Relaxed structures from a DFT study of the reaction Et* → CH2=CH2* + H* (ligand's decomposition on a metal; following C2H6 → Et* + H) on bare W(110)

They can include metastable forms and reference structures, such as a clean host or a free molecule. Learned potentials proposed many of the starting structures, and made any amorphous part.

A slab (C2H5W64), relaxed in r2SCAN+rVV10 with the first 32 atoms held:
71
Lattice="10.9511 0 0 -3.6504 10.3248 0 0 0 22.5" pbc="T T F"
W 0.913 1.291 6
W 3.65 1.291 6
W 6.388 1.291 6
W 9.126 1.291 6
W 0 3.872 6
W 2.738 3.872 6
W 5.475 3.872 6
W 8.213 3.872 6
W -0.913 6.453 6
W 1.825 6.453 6
W 4.563 6.453 6
W 7.301 6.453 6
W -1.825 9.034 6
W 0.913 9.034 6
W 3.65 9.034 6
W 6.388 9.034 6
W 0 0 8.235
W 2.738 0 8.235
W 5.476 0 8.235
W 8.213 0 8.235
W -0.913 2.581 8.235
W 1.825 2.581 8.235
W 4.563 2.581 8.235
W 7.301 2.581 8.235
W -1.825 5.162 8.235
W 0.913 5.162 8.235
W 3.65 5.162 8.235
W 6.388 5.162 8.235
W -2.738 7.744 8.235
W 0 7.744 8.235
W 2.738 7.744 8.235
W 5.475 7.744 8.235
W 0.915 1.293 10.472
W 3.654 1.287 10.481
W 6.387 1.293 10.481
W 9.121 1.297 10.482
W 0.002 3.871 10.479
W 2.738 3.873 10.473
W 5.485 3.867 10.487
W 8.217 3.873 10.477
W -0.914 6.45 10.485
W 1.826 6.453 10.48
W 4.561 6.451 10.474
W 7.299 6.453 10.479
W -1.822 9.035 10.483
W 0.915 9.024 10.47
W 3.65 9.032 10.481
W 6.393 9.033 10.472
W 0.002 0.002 12.645
W 2.732 0.004 12.625
W -0.901 2.575 12.625
W 1.837 2.579 12.645
W 4.526 2.622 12.65
W 0.915 5.164 12.638
W 3.65 5.172 12.646
W 6.386 5.181 12.637
W 9.125 5.157 12.637
W -2.732 7.737 12.644
W 5.482 7.737 12.646
W 0.006 7.751 12.642
W 2.745 7.756 12.646
W 4.612 10.281 12.621
W 7.288 2.572 12.741
W 1.86 10.32 12.671
C 5.766 1.714 14.357
H 5.566 0.632 14.656
H 4.834 2.247 14.718
H 7.889 2.566 14.653
C 6.937 2.206 15.203
H 7.351 1.403 15.815
H 6.659 3.061 15.817

A slab (C2H5W64), relaxed in r2SCAN+rVV10 with the first 32 atoms held:
71
Lattice="10.9511 0 0 -3.6504 10.3248 0 0 0 22.5" pbc="T T F"
W 0.913 1.291 6
W 3.65 1.291 6
W 6.388 1.291 6
W 9.126 1.291 6
W 0 3.872 6
W 2.738 3.872 6
W 5.475 3.872 6
W 8.213 3.872 6
W -0.913 6.453 6
W 1.825 6.453 6
W 4.563 6.453 6
W 7.301 6.453 6
W -1.825 9.034 6
W 0.913 9.034 6
W 3.65 9.034 6
W 6.388 9.034 6
W 0 0 8.235
W 2.738 0 8.235
W 5.476 0 8.235
W 8.213 0 8.235
W -0.913 2.581 8.235
W 1.825 2.581 8.235
W 4.563 2.581 8.235
W 7.301 2.581 8.235
W -1.825 5.162 8.235
W 0.913 5.162 8.235
W 3.65 5.162 8.235
W 6.388 5.162 8.235
W -2.738 7.744 8.235
W 0 7.744 8.235
W 2.738 7.744 8.235
W 5.475 7.744 8.235
W 0.914 1.292 10.473
W 3.657 1.288 10.485
W 6.386 1.292 10.482
W 9.125 1.296 10.48
W 0.001 3.872 10.478
W 2.74 3.87 10.474
W 5.481 3.867 10.484
W 8.222 3.875 10.47
W -0.913 6.453 10.481
W 1.825 6.453 10.478
W 4.562 6.451 10.473
W 7.3 6.454 10.48
W -1.826 9.035 10.481
W 0.912 9.024 10.47
W 3.646 9.033 10.48
W 6.388 9.034 10.476
W 2.727 0.004 12.633
W 1.829 2.573 12.629
W 10.022 2.57 12.641
W 0.916 5.16 12.635
W 3.659 5.162 12.629
W 6.381 5.171 12.632
W 9.124 5.15 12.638
W -2.731 7.738 12.64
W 0.011 7.749 12.638
W 5.48 7.738 12.644
W 2.743 7.764 12.642
W -3.643 10.322 12.644
W 4.611 10.291 12.631
W 5.491 0.007 12.678
W 4.569 2.577 12.685
W 7.299 2.565 12.678
C 5.76 1.732 14.421
H 5.839 0.612 14.642
H 6.841 2.041 14.638
H 4.891 3.39 15.55
H 3.935 1.9 15.604
C 4.949 2.301 15.604
H 5.423 2.035 16.555

A slab (C2H5W64), relaxed in r2SCAN+rVV10 with the first 32 atoms held:
71
Lattice="10.9511 0 0 -3.6504 10.3248 0 0 0 22.5" pbc="T T F"
W 0.913 1.291 6
W 3.65 1.291 6
W 6.388 1.291 6
W 9.126 1.291 6
W 0 3.872 6
W 2.738 3.872 6
W 5.475 3.872 6
W 8.213 3.872 6
W -0.913 6.453 6
W 1.825 6.453 6
W 4.563 6.453 6
W 7.301 6.453 6
W -1.825 9.034 6
W 0.913 9.034 6
W 3.65 9.034 6
W 6.388 9.034 6
W 0 0 8.235
W 2.738 0 8.235
W 5.476 0 8.235
W 8.213 0 8.235
W -0.913 2.581 8.235
W 1.825 2.581 8.235
W 4.563 2.581 8.235
W 7.301 2.581 8.235
W -1.825 5.162 8.235
W 0.913 5.162 8.235
W 3.65 5.162 8.235
W 6.388 5.162 8.235
W -2.738 7.744 8.235
W 0 7.744 8.235
W 2.738 7.744 8.235
W 5.475 7.744 8.235
W 0.915 1.293 10.472
W 3.654 1.288 10.482
W 6.387 1.293 10.481
W 9.121 1.297 10.483
W 0.002 3.871 10.479
W 2.737 3.873 10.473
W 5.485 3.867 10.487
W 8.216 3.873 10.478
W -0.914 6.451 10.485
W 1.826 6.453 10.48
W 4.561 6.451 10.475
W 7.299 6.453 10.48
W -1.823 9.035 10.483
W 0.915 9.024 10.471
W 3.65 9.033 10.482
W 6.393 9.033 10.472
W 0.002 0.001 12.645
W 2.731 0.005 12.626
W -0.902 2.574 12.625
W 1.837 2.579 12.645
W 4.527 2.621 12.649
W 0.915 5.164 12.639
W 3.65 5.172 12.646
W 6.386 5.181 12.637
W 9.124 5.157 12.637
W -2.733 7.737 12.644
W 5.482 7.737 12.646
W 0.006 7.751 12.643
W 2.745 7.756 12.647
W 4.611 10.281 12.621
W 7.287 2.57 12.743
W 1.86 10.32 12.672
C 5.761 1.718 14.362
H 7.904 2.519 14.65
H 5.564 0.635 14.658
H 4.83 2.249 14.724
C 6.934 2.214 15.202
H 7.323 1.425 15.848
H 6.669 3.097 15.782

A slab (C2H5W64), relaxed in r2SCAN+rVV10 with the first 32 atoms held:
71
Lattice="10.9511 0 0 -3.6504 10.3248 0 0 0 22.5" pbc="T T F"
W 0.913 1.291 6
W 3.65 1.291 6
W 6.388 1.291 6
W 9.126 1.291 6
W 0 3.872 6
W 2.738 3.872 6
W 5.476 3.872 6
W 8.213 3.872 6
W -0.913 6.453 6
W 1.825 6.453 6
W 4.563 6.453 6
W 7.301 6.453 6
W -1.825 9.034 6
W 0.913 9.034 6
W 3.65 9.034 6
W 6.388 9.034 6
W 0 0 8.235
W 2.738 0 8.235
W 5.476 0 8.235
W 8.213 0 8.235
W -0.913 2.581 8.235
W 1.825 2.581 8.235
W 4.563 2.581 8.235
W 7.301 2.581 8.235
W -1.825 5.162 8.235
W 0.913 5.162 8.235
W 3.65 5.162 8.235
W 6.388 5.162 8.235
W -2.738 7.744 8.235
W 0 7.744 8.235
W 2.738 7.744 8.235
W 5.476 7.744 8.235
W 0.912 1.289 10.475
W 3.641 1.287 10.469
W 6.381 1.297 10.483
W 9.119 1.295 10.476
W -0.001 3.869 10.475
W 2.738 3.868 10.479
W 5.483 3.867 10.482
W 8.205 3.876 10.483
W -0.912 6.451 10.481
W 1.824 6.454 10.478
W 4.567 6.454 10.479
W 7.301 6.463 10.469
W -1.825 9.034 10.482
W 0.914 9.035 10.481
W 3.653 9.036 10.475
W 6.389 9.035 10.475
W 2.74 0.013 12.637
W 10.947 0.003 12.634
W -0.895 2.591 12.618
W 1.844 2.594 12.644
W -1.811 5.167 12.63
W 0.906 5.169 12.648
W 3.599 5.198 12.63
W -0.007 7.748 12.645
W 2.729 7.748 12.648
W 5.47 7.721 12.644
W 8.201 7.737 12.637
W 1.825 10.31 12.63
W 4.559 10.305 12.618
W 4.558 2.597 12.669
W 7.3 2.582 12.725
W 6.372 5.162 12.669
C 6.065 3.456 14.401
H 7.904 2.152 14.639
H 5.029 3.11 14.698
H 6.044 4.548 14.697
C 7.102 2.724 15.239
H 6.655 1.937 15.847
H 7.698 3.409 15.84

A slab (C2H5W64), relaxed in r2SCAN+rVV10 with the first 32 atoms held:
71
Lattice="10.9511 0 0 -3.6504 10.3248 0 0 0 22.5" pbc="T T F"
W 0.913 1.291 6
W 3.65 1.291 6
W 6.388 1.291 6
W 9.126 1.291 6
W 0 3.872 6
W 2.738 3.872 6
W 5.476 3.872 6
W 8.213 3.872 6
W -0.913 6.453 6
W 1.825 6.453 6
W 4.563 6.453 6
W 7.301 6.453 6
W -1.825 9.034 6
W 0.913 9.034 6
W 3.65 9.034 6
W 6.388 9.034 6
W 0 0 8.235
W 2.738 0 8.235
W 5.476 0 8.235
W 8.213 0 8.235
W -0.913 2.581 8.235
W 1.825 2.581 8.235
W 4.563 2.581 8.235
W 7.301 2.581 8.235
W -1.825 5.162 8.235
W 0.913 5.162 8.235
W 3.65 5.162 8.235
W 6.388 5.162 8.235
W -2.738 7.744 8.235
W 0 7.744 8.235
W 2.738 7.744 8.235
W 5.476 7.744 8.235
W 0.908 1.29 10.475
W 3.643 1.268 10.455
W 6.387 1.292 10.491
W 9.116 1.297 10.485
W 0.005 3.87 10.466
W 2.746 3.872 10.479
W 5.482 3.874 10.485
W 8.211 3.877 10.495
W 1.833 6.449 10.478
W -0.906 6.452 10.482
W 4.569 6.452 10.488
W 7.305 6.47 10.469
W -1.828 9.037 10.477
W 0.916 9.03 10.479
W 3.65 9.034 10.476
W 6.384 9.038 10.479
W 5.481 0.008 12.643
W -0.909 2.604 12.649
W 1.804 2.582 12.625
W 4.532 2.553 12.63
W -1.769 5.172 12.626
W 0.947 5.153 12.642
W 0.015 7.743 12.64
W 2.739 7.736 12.646
W 5.447 7.748 12.64
W -0.919 10.309 12.626
W 7.294 10.316 12.639
W 8.207 0.008 12.651
W 7.358 2.576 12.722
W 6.382 5.115 12.735
W 3.668 5.164 12.681
W 8.189 7.748 12.65
H 7.923 6.13 13.715
C 4.956 4.006 14.407
H 4.534 2.942 14.594
C 6.453 3.945 14.565
H 6.794 2.882 14.761
H 4.409 4.609 15.141
H 6.907 4.542 15.357

A slab (C2H5W64), relaxed in r2SCAN+rVV10 with the first 32 atoms held:
71
Lattice="10.9511 0 0 -3.6504 10.3248 0 0 0 22.5" pbc="T T F"
W 0.913 1.291 6
W 3.65 1.291 6
W 6.388 1.291 6
W 9.126 1.291 6
W 0 3.872 6
W 2.738 3.872 6
W 5.476 3.872 6
W 8.213 3.872 6
W -0.913 6.453 6
W 1.825 6.453 6
W 4.563 6.453 6
W 7.301 6.453 6
W -1.825 9.034 6
W 0.913 9.034 6
W 3.65 9.034 6
W 6.388 9.034 6
W 0 0 8.235
W 2.738 0 8.235
W 5.476 0 8.235
W 8.213 0 8.235
W -0.913 2.581 8.235
W 1.825 2.581 8.235
W 4.563 2.581 8.235
W 7.301 2.581 8.235
W -1.825 5.162 8.235
W 0.913 5.162 8.235
W 3.65 5.162 8.235
W 6.388 5.162 8.235
W -2.738 7.744 8.235
W 0 7.744 8.235
W 2.738 7.744 8.235
W 5.476 7.744 8.235
W 0.908 1.293 10.478
W 3.636 1.282 10.468
W 6.382 1.292 10.495
W 9.117 1.298 10.485
W 0 3.872 10.476
W 2.741 3.867 10.488
W 5.476 3.866 10.485
W 8.212 3.872 10.491
W 1.831 6.448 10.477
W 4.566 6.444 10.478
W -0.907 6.452 10.478
W 7.319 6.468 10.455
W -1.828 9.036 10.478
W 0.916 9.029 10.482
W 3.653 9.03 10.465
W 6.387 9.039 10.475
W 0.005 0.009 12.639
W 1.811 2.608 12.639
W 0.92 5.164 12.646
W 6.405 5.201 12.63
W 9.12 5.155 12.642
W 0.006 7.73 12.639
W 2.757 7.715 12.642
W -2.727 7.755 12.625
W 5.467 7.764 12.624
W 1.835 10.269 12.626
W 4.543 10.314 12.649
W 2.725 0.019 12.65
W 7.325 2.53 12.723
W 4.606 2.604 12.735
W 10.029 2.585 12.651
W 3.655 5.146 12.681
H 4.162 0.814 13.713
C 5.175 4.316 14.407
C 5.733 2.926 14.566
H 6.037 5.069 14.593
H 6.849 2.96 14.762
H 4.425 4.633 15.141
H 5.322 2.299 15.358

A slab (C2H5W64), relaxed in r2SCAN+rVV10 with the first 32 atoms held:
71
Lattice="10.9511 0 0 -3.6504 10.3248 0 0 0 22.5" pbc="T T F"
W 0.913 1.291 6
W 3.65 1.291 6
W 6.388 1.291 6
W 9.126 1.291 6
W 0 3.872 6
W 2.738 3.872 6
W 5.476 3.872 6
W 8.213 3.872 6
W -0.913 6.453 6
W 1.825 6.453 6
W 4.563 6.453 6
W 7.301 6.453 6
W -1.825 9.034 6
W 0.913 9.034 6
W 3.65 9.034 6
W 6.388 9.034 6
W 0 0 8.235
W 2.738 0 8.235
W 5.476 0 8.235
W 8.213 0 8.235
W -0.913 2.581 8.235
W 1.825 2.581 8.235
W 4.563 2.581 8.235
W 7.301 2.581 8.235
W -1.825 5.162 8.235
W 0.913 5.162 8.235
W 3.65 5.162 8.235
W 6.388 5.162 8.235
W -2.738 7.744 8.235
W 0 7.744 8.235
W 2.738 7.744 8.235
W 5.476 7.744 8.235
W 0.904 1.293 10.48
W 3.632 1.278 10.459
W 6.387 1.297 10.482
W 9.118 1.296 10.481
W -0.002 3.873 10.475
W 2.735 3.873 10.49
W 5.468 3.875 10.484
W 8.207 3.878 10.487
W 1.834 6.446 10.483
W 4.571 6.45 10.492
W -0.909 6.452 10.477
W 7.316 6.463 10.459
W -1.828 9.037 10.481
W 0.915 9.031 10.475
W 3.652 9.037 10.466
W 6.385 9.041 10.48
W -0.001 0.015 12.645
W 8.192 0.026 12.647
W 1.807 2.61 12.642
W 10.019 2.592 12.644
W 9.119 5.164 12.642
W 0.002 7.74 12.637
W 8.204 7.738 12.624
W 2.748 7.759 12.644
W 5.474 7.779 12.621
W -0.937 10.324 12.645
W 1.848 10.295 12.628
W 4.527 2.575 12.653
W 7.295 2.596 12.683
W 0.915 5.171 12.651
W 3.627 5.215 12.722
W 6.361 5.157 12.701
H 4.197 0.858 13.705
C 5.809 3.518 14.403
H 4.917 2.821 14.613
C 5.274 4.924 14.562
H 4.166 4.907 14.785
H 6.562 3.186 15.129
H 5.713 5.558 15.332

A slab (C2H5W64), relaxed in r2SCAN+rVV10 with the first 32 atoms held:
71
Lattice="10.9511 0 0 -3.6504 10.3248 0 0 0 22.5" pbc="T T F"
W 0.913 1.291 6
W 3.65 1.291 6
W 6.388 1.291 6
W 9.126 1.291 6
W 0 3.872 6
W 2.738 3.872 6
W 5.476 3.872 6
W 8.213 3.872 6
W -0.913 6.453 6
W 1.825 6.453 6
W 4.563 6.453 6
W 7.301 6.453 6
W -1.825 9.034 6
W 0.913 9.034 6
W 3.65 9.034 6
W 6.388 9.034 6
W 0 0 8.235
W 2.738 0 8.235
W 5.476 0 8.235
W 8.213 0 8.235
W -0.913 2.581 8.235
W 1.825 2.581 8.235
W 4.563 2.581 8.235
W 7.301 2.581 8.235
W -1.825 5.162 8.235
W 0.913 5.162 8.235
W 3.65 5.162 8.235
W 6.388 5.162 8.235
W -2.738 7.744 8.235
W 0 7.744 8.235
W 2.738 7.744 8.235
W 5.476 7.744 8.235
W 0.918 1.29 10.468
W 3.66 1.29 10.48
W 6.395 1.287 10.48
W 9.121 1.295 10.494
W 0.008 3.869 10.481
W 2.746 3.869 10.479
W 5.481 3.871 10.487
W 8.219 3.889 10.464
W 1.829 6.448 10.481
W -0.909 6.451 10.481
W 4.562 6.452 10.476
W 7.296 6.456 10.479
W -1.827 9.033 10.477
W 0.905 9.012 10.458
W 3.651 9.034 10.49
W 6.377 9.038 10.484
W 0.01 0.008 12.649
W 2.724 -0.001 12.63
W -0.856 2.573 12.623
W 1.866 2.568 12.646
W -1.817 5.145 12.647
W 0.916 5.154 12.644
W 3.661 5.153 12.646
W 0.001 7.726 12.628
W 8.208 7.742 12.636
W 2.746 7.752 12.642
W 1.807 10.303 12.633
W 7.313 2.536 12.724
W 4.575 2.585 12.674
W 6.373 5.169 12.651
W 5.477 7.745 12.65
W 4.626 10.323 12.721
H 7.656 4.269 13.75
C 5.915 1.455 14.395
H 5.501 0.392 14.596
C 7.416 1.404 14.571
H 7.758 0.339 14.759
H 5.361 2.069 15.116
H 7.858 1.986 15.38
